Crystal  Space group  Functional  Remark  Heat of formation [eV per atom]
ZnCdGeSe4  I-4  r²SCAN  -  -0.6
Pb3ZrTi2O9  P4mm  MACE-MPA-0 (machine-learned potential)  -  -2.5
AgCu2InSe4  I-42m  HSE  -  -0.3
Ga4P3As  Amm2  GGA-PBEsol  -  -0.4
ScSi  Pnma  PET-OMAD-S (machine-learned potential)  -  -0.9
W3Mo3Al2C4  P3m1  MS1  doubtful: it includes the strain energy of another functional's geometry  0.2
TaMoCo2  Cmmm  GGA-PBEsol  -  -0.1
NbRh3In2  P4/mmm  LAK  doubtful: it includes the strain energy of another functional's geometry  -0.4
In5As3SO2  Pmm2  SevenNet-l3i5 (machine-learned potential)  -  -0.5
Cd5SSe2Te2  I4mm  PET-OMAD-S (machine-learned potential)  -  -0.4
SrPb4Se5  Immm  DFT-LDA  -  -0.9
HfSnSe3Te  P3m1  MS0  doubtful: it includes the strain energy of another functional's geometry  -0.7
Pb2Cd2SSe3  Pm  vdW-DF-cx  doubtful: it includes the strain energy of another functional's geometry  -0.5
AcZn2PAs4  I-42m  PET-OMat-S (machine-learned potential)  -  -0.4
Ga2S2Te  R3m  rev-vdW-DF2  -  -0.4
SrNiAgGa  R3m  r²SCAN+rVV10  -  -0.2
HfCuP  P-6m2  MS-B86bl  -  -0.7
Hf2CoPtGe2  P3m1  r²SCAN-L  -  -0.7
In6N2P2SbAs  P1  DFT-LDA  doubtful: it includes the strain energy of another functional's geometry  -0.1
Cd2Zn4Se4STe  P1  r²SCAN  -  -0.8
GaB2P2Sb  P3m1  RPA@r²SCAN  -  -0.1
InAsS  P2_1/m  vdW-DF2  doubtful: it relaxed to a cell whose proportions differ from the given one's by over 8%  -0.4
Ba4SrAu2O8  I4/mmm  DFT-LDA  doubtful: it includes the strain energy of another functional's geometry  -2.3
TaWTiC3  R3  GGA-PBEsol  -  -0.2
Y4SbS3  I4/mmm  BEEF-vdW  -  -1.7
NbSi  P213  HSE  doubtful: it includes the strain energy of another functional's geometry  -0.6
ZrRuPdGa  I-4m2  HSE  -  -0.8
stannite Cu2HgSiTe4  I-42m  DFT-LDA  -  -0.1
CsGeH3  R3m  DFT-LDA  -  -0.3
Ba2CrNbS5O  I4mm  DFT-LDA  not the ground state; doubtful: it includes the strain energy of another functional's geometry  -1.8
Ta2VSi2  P4/mbm  PET-OMAD-S (machine-learned potential)  -  -0.6
RbErTe2  R-3m  GGA-PBEsol  -  -1.3